PW6B95-D3(BJ)//ωB97X-D3(BJ) predicts that the product complex of the gas-phase protolysis Ir(EtCp)(chd) + N2H4 → Ir(NH2NH)(chd) + EtCpH (singlet; EtCpH: 1-ethylcyclopentadiene, chd: 1,3-cyclohexadiene) (remark: not checked against measurements) has a H_rel (298 K, separated reactants as zero) of 96.6 kJ/mol.

r2SCAN-D4//ωB97X-D3(BJ) gives the product-side complex on the gas-phase ligand-exchange pathway from Al(CH3)2Cl + Zn(C2H5)2 to Al(C2H5)(CH3)Cl + Zn(C2H5)(CH3) (singlet state) (remark: not checked against measurements) a H_rel (298 K, separated reactants as zero) of -65.1 kJ/mol.

ωB97M-V//ωB97X-D3(BJ) gives the product complex of the gas-phase ligand exchange Ni(acac)2 + AlH3 → NiH(acac) + AlH2(acac) (triplet; acac: acetylacetonate) (remark: not checked against measurements; a ground state's spin is unsure) a H_rel (298 K, separated reactants as zero) of -179.1 kJ/mol.

PW6B95-D3(BJ)//ωB97X-D3(BJ) gives the initial complex formed between AlH(CH3)2 and H2O2 in the gas phase before protolytic cleavage to Al(CH3)2(OOH) and H2 (singlet state) (remark: not checked against measurements) a H_rel (298 K, separated reactants as zero) of -72.9 kJ/mol.

ωB97M-V//ωB97X-D3(BJ) gives the product complex of the gas-phase ligand exchange Ir(acac)(cod) + BH3 → IrH(cod) + BH2OC(CH3)(CHC(CH3)(O)) (singlet; acac: acetylacetonate, cod: 1,5-cyclooctadiene) (remark: not checked against measurements) a H_rel (298 K, separated reactants as zero) of -147.1 kJ/mol.

PBE0-D3(BJ)//ωB97X-D3(BJ) gives the pre-reactive complex in the gas-phase reaction of MoF6 with (CH3)2NNH2 forming Mo(CH3N(CH3)NH)F5 and HF (singlet state) (remark: not checked against measurements) a H_rel (298 K, separated reactants as zero) of -60.4 kJ/mol.

PBE0-D3(BJ)//ωB97X-D3(BJ) predicts that the reactant complex of the gas-phase oxidative addition Ru(acac)2(CO) + HCl → RuH(acac)2Cl(CO) (singlet; acac: acetylacetonate) (remark: not checked against measurements) has a H_rel (298 K, separated reactants as zero) of -32.9 kJ/mol.

PBE0-D3(BJ)//ωB97X-D3(BJ) gives the reactant complex of the gas-phase insertion ZrCl4 + SiF2 → Zr(SiClF2)Cl3 (singlet) (remark: not checked against measurements) a H_rel (298 K, separated reactants as zero) of -35.9 kJ/mol.

r2SCAN-D4//ωB97X-D3(BJ) gives an intermediate local minimum on the potential energy surface for the gas-phase addition WO2Cl2 + BH3 → WH(O)(BH2O)Cl2 (in the singlet state, with the new bonds and those yet to be cleaved) (remark: not checked against measurements) a H_rel (298 K, separated reactants as zero) of -102.8 kJ/mol.

PW6B95-D3(BJ)//ωB97X-D3(BJ) predicts that the product complex of the gas-phase ligand exchange Co(CH2CHCH2)(CO)3 + SiH3N(CH3)2 → Co(N(CH3)2)(CO)3 + SiH3CH2CHCH2 (singlet state) (remark: not checked against measurements) has a H_rel (298 K, separated reactants as zero) of 103.1 kJ/mol.

r2SCAN-D4//ωB97X-D3(BJ) gives the product-side complex on the gas-phase ligand-exchange pathway from MoF5 + AlH3 to MoHF4 + AlH2F (doublet state) (remark: not checked against measurements) a H_rel (298 K, separated reactants as zero) of -254.8 kJ/mol.

ωB97M-V//ωB97X-D3(BJ) gives the reactant complex of the gas-phase oxidative addition RhCp + HCl → RhHCpCl (on the triplet surface) (remark: not checked against measurements) a H_rel (298 K, separated reactants as zero) of -45.0 kJ/mol.

r2SCAN-D4//ωB97X-D3(BJ) gives a ligand-exchange intermediate for HfI4(g) + Al(CH3)3(g) → Hf(CH3)I3(g) + Al(CH3)2I(g) (in the singlet state, with the new bonds and those yet to be cleaved) (remark: not checked against measurements) a H_rel (298 K, separated reactants as zero) of -53.8 kJ/mol.

PBE0-D3(BJ)//ωB97X-D3(BJ) gives the pre-reaction complex of the gas-phase oxidative addition IrCl3 + NH3 → IrH(NH2)Cl3 (on the triplet surface) (remark: not checked against measurements; strong spin-orbit coupling is left out) a H_rel (298 K, separated reactants as zero) of -166.9 kJ/mol.

ωB97M-V//ωB97X-D3(BJ) predicts that the product complex for the gas-phase abstraction reaction MoCl5 + SiCl3 → MoCl4 + SiCl4 (on the triplet surface) (remark: not checked against measurements) has a H_rel (298 K, separated reactants as zero) of -314.1 kJ/mol.

PBE0-D3(BJ)//ωB97X-D3(BJ) gives the reactant complex of the gas-phase protolysis Rh(C2H4)2(acac) + HCOOH → Rh(C2H4)2(HCOO) + Hacac (singlet; Hacac: acetylacetone (enol), acac: acetylacetonate) (remark: not checked against measurements) a H_rel (298 K, separated reactants as zero) of -36.6 kJ/mol.

PBE0-D3(BJ)//ωB97X-D3(BJ) predicts that the initial complex formed between InCl3 and HCOOH in the gas phase before protolytic cleavage to In(HCOO)Cl2 and HCl (singlet state) (remark: not checked against measurements) has a H_rel (298 K, separated reactants as zero) of -96.5 kJ/mol.

ωB97M-V//ωB97X-D3(BJ) predicts that an intermediate of the gas-phase ligand exchange Cu(Me-amd) + SiH3N(CH3)2 → Cu(N(CH3)2) + SiH3N(C(CH3)(NCH3))(CH3) (singlet, with both the old and the new bonds; Me-amd: N,N'-dimethylacetamidinate) (remark: not checked against measurements) has a H_rel (298 K, separated reactants as zero) of -103.4 kJ/mol.

PBE0-D3(BJ)//ωB97X-D3(BJ) gives the reactant complex of the gas-phase ligand exchange Ir(EtCp)(chd) + AlH3 → IrH(chd) + AlH2(EtCp) (singlet; chd: 1,3-cyclohexadiene) (remark: not checked against measurements) a H_rel (298 K, separated reactants as zero) of -56.6 kJ/mol.

r2SCAN-D4//ωB97X-D3(BJ) gives the reactant complex of the gas-phase abstraction Rh(C2H4)2(acac) + OH → Rh(CH3C(O)CHC(CH2)O)(C2H4)2 + H2O (doublet; acac: acetylacetonate) (remark: not checked against measurements) a H_rel (298 K, separated reactants as zero) of -132.3 kJ/mol.

PBE0-D3(BJ)//ωB97X-D3(BJ) predicts that the reactant complex of the gas-phase ligand exchange PtF6 + Si2H6 → PtHF5 + SiH3SiH2F (triplet) (remark: not checked against measurements; strong spin-orbit coupling is left out) has a H_rel (298 K, separated reactants as zero) of -220.1 kJ/mol.

PW6B95-D3(BJ)//ωB97X-D3(BJ) gives a ligand-exchange intermediate for MoCl5(g) + AlI3(g) → MoCl4I(g) + AlClI2(g) (doublet, with both the old and the new bonds) (remark: not checked against measurements) a H_rel (298 K, separated reactants as zero) of -107.4 kJ/mol.

PW6B95-D3(BJ)//ωB97X-D3(BJ) predicts that the prereaction complex for WCl5(g) + Si(OH)(OSiH3)3(g) → W(OH)Cl4(g) + SiCl(OSiH3)3(g) (doublet; second reactant: a molecular model of a lone silanol; surface modeled: silica) (remark: not checked against measurements; strong spin-orbit coupling is left out) has a H_rel (298 K, separated reactants as zero) of -92.3 kJ/mol.

ωB97M-V//ωB97X-D3(BJ) predicts that the reactant complex of the gas-phase protolysis MoOCl4 + HCOOH → MoO(HCOO)Cl3 + HCl (singlet) (remark: not checked against measurements) has a H_rel (298 K, separated reactants as zero) of -64.6 kJ/mol.

r2SCAN-D4//ωB97X-D3(BJ) gives the reactant complex of the gas-phase reaction Al(CH3CH(CH3)O)(CH3)2 + SiF(OH)(OSiH3)2 → Al(OSiF(OSiH3)2)(CH3)2 + CH3CH(CH3)OH (singlet; second reactant: a molecular model of a silanol beside a fluoride; surface modeled: silica) (remark: not checked against measurements) a H_rel (298 K, separated reactants as zero) of -94.4 kJ/mol.

PW6B95-D3(BJ)//ωB97X-D3(BJ) predicts that the pre-reaction complex of the gas-phase oxidative addition RhCl(PF3) + NH3 → RhH(NH2)Cl(PF3) (on the triplet surface) (remark: not checked against measurements) has a H_rel (298 K, separated reactants as zero) of -88.3 kJ/mol.

PBE0-D3(BJ)//ωB97X-D3(BJ) predicts that an intermediate of the gas-phase ligand exchange Ir(EtCp)(chd) + AlCl3 → Ir(chd)Cl + Al(EtCp)Cl2 (singlet, with both the old and the new bonds; chd: 1,3-cyclohexadiene) (remark: not checked against measurements) has a H_rel (298 K, separated reactants as zero) of -14.8 kJ/mol.

ωB97M-V//ωB97X-D3(BJ) gives the reactant complex of the gas-phase reaction Hf(N(CH3)2)3Cp + HOSiH2OSiH2OH → Hf(OSiH2OSiH2OH)(N(CH3)2)3 + CpH (singlet; second reactant: a molecular model of a pair of neighbouring silanols; surface modeled: silica) (remark: not checked against measurements) a H_rel (298 K, separated reactants as zero) of -83.6 kJ/mol.

ωB97M-V//ωB97X-D3(BJ) predicts that the reactant complex of the gas-phase ligand exchange SiH2Cl2 + AlCl3 → SiHCl3 + AlHCl2 (singlet) (remark: not checked against measurements) has a H_rel (298 K, separated reactants as zero) of -43.8 kJ/mol.

ωB97M-V//ωB97X-D3(BJ) gives the reactant complex of the gas-phase oxidative addition Rh(C2H4)(acac) + SiH2Cl2 → RhH(SiHCl2)(C2H4)(acac) (singlet; acac: acetylacetonate) (remark: not checked against measurements) a H_rel (298 K, separated reactants as zero) of -80.2 kJ/mol.

PBE0-D3(BJ)//ωB97X-D3(BJ) gives the pre-reaction complex in the gas-phase reaction of Al(CH3)3 with Si(OH)(CH3)(OSiH3)2 to give Al(OSi(CH3)(OSiH3)2)(CH3)2 and CH4 (singlet; second reactant: a molecular model of a silanol beside a methyl; surface modeled: a low-k organosilicate) (remark: not checked against measurements) a H_rel (298 K, separated reactants as zero) of -77.1 kJ/mol.

PW6B95-D3(BJ)//ωB97X-D3(BJ) gives the product complex of the gas-phase ligand exchange Ir(acac)(CO)2 + SiH2I2 → IrI(CO)2 + SiH2IOC(CH3)(CHC(CH3)(O)) (singlet; acac: acetylacetonate) (remark: not checked against measurements) a H_rel (298 K, separated reactants as zero) of -95.1 kJ/mol.